Crystal  Symmetry  Case  Method  Remark  Mean electron effective mass [m_e]
BaSbO3  C2/m  -  PBEsol  doubtful  0.27
NbTaLa₂O₈  Cm, monoclinic  1 + 1 superlattice  r2SCAN  -  1.13
YBiO3  P3m1  1 + 1 superlattice  r2SCAN  -  0.55
Sr2MgH6  P-3m1  -  rSCAN  doubtful  0.42
LiNaB₂C₂  P6̄m2, hexagonal  2 + 2 superlattice  PBEsol  -  0.28
RuPS  P2₁/c, monoclinic  -  mBJ  -  1.15
InAlGa₂Se₂S₂  P3m1, trigonal  1 + 1 superlattice  r²SCAN+D3(BJ)  doubtful  0.47
ordered Al₀.₅Ga₀.₅N  P3m1, trigonal  2 + 2 superlattice  PBEsol  -  0.24
HgCdC₂N₄  R3̄m, rhombohedral  1 + 1 superlattice  r²SCAN+D3(BJ)  -  0.64
BiLi₂Sr₂SbTe₆  P1̄, triclinic  2 + 2 superlattice  r2SCAN  -  0.21
post-perovskite SnCaO₃  -  -  r2SCAN  -  0.35
Cu₂C₂N₂SeS  P3m1, trigonal  2 + 2 superlattice  r2SCAN  doubtful  1.06
Y₂SrSe₂S₂  P2, monoclinic  2 + 2 superlattice  vdW-DF3-opt2  -  0.45
ordered InBr₀.₅Cl₀.₅  P4/mmm, tetragonal  1 + 1 superlattice  LDA  -  0.22
Ba₂OTe  P4/nmm, tetragonal  -  GAM  -  0.41
WMnO4  Cmcm  -  PBEsol  not the ground state  1.10
CaSrGe₂O₆  Pmma, orthorhombic  2 + 2 superlattice  AM05  -  0.17
Ru₂P₂SeS  P1̄, triclinic  4 + 4 superlattice  PBEsol  -  1.34
Sn₂SrBaN₄  I4̄, tetragonal  1 + 1 superlattice  r2SCAN  -  0.27
ZnMg₃SeSTe₂  Pmm2, orthorhombic  1 + 1 superlattice  LDA  -  0.17
Mg₄HgCdS₂Te₃Se  Cm, monoclinic  2 + 2 superlattice  TASK  -  0.24
AuAgKFrTe₂  P3m1, trigonal  1 + 1 superlattice  HSE06  doubtful: the gap is so narrow that the bands may be inverted  0.03
SrBaCs₂Sb₂  Pmma, orthorhombic  2 + 2 superlattice  mBJ  -  1.47
Cs2AuCuTeSe  C2/m  2 + 2 superlattice  r2SCAN  -  0.36